Simulation summary

formula  system  functional  remark  result
MoO2Cl2* → MoOCl2* + O* on Mo(110) precovered with 7.1 NH/nm²  1.12 nm² of surface per periodic cell  RPBE//rev-vdW-DF2  the layer has a lower arrangement that the search missed; the layer rearranges into a higher form than its reference, and a lower one may exist; the search may have missed a lower arrangement of the layer  E_a,app (from the gas-phase reactant) -1.72 eV; change in transition-state energy from the clean surface, with both energies relative to the gas 1.08 eV
reaction Ru(C2H5)Cp(CO)2* → RuCp(CO)2* + C2H5* on Ru(0001) precovered with 10.1 O per nm²  1.59 nm² of surface per periodic cell  RPBE//rev-vdW-DF2  any barrier to entering the layer is left out; the top lies below the separated reactants or products  E_a,app (from the gas-phase reactant) 1.41 eV
reaction Rh(cod)(Cp)* → Rh(cyclo[CCHCHCHCH])(cod)* + H* on Rh(111) precovered with 3.8 NH per nm²  1.57 nm² cell, cod: 1,5-cyclooctadiene  r2SCAN+rVV10//rev-vdW-DF2  the same calculation in rev-vdW-DF2 missed its lab check on clean surfaces' barriers; any barrier to entering the layer is left out; the slab's lower magnetic state isn't used  E_a,app (from the gas-phase reactant) -1.10 eV
cleavage of adsorbed SiI3CH3 into adsorbed SiI2CH3 and one I adatom on the Si-terminated (021) face of TiSi2 in the C49 structure (lattice constants ordered a < c < b)  -  RPBE//rev-vdW-DF2  -  E_a,app (from the gas-phase reactant) 0.66 eV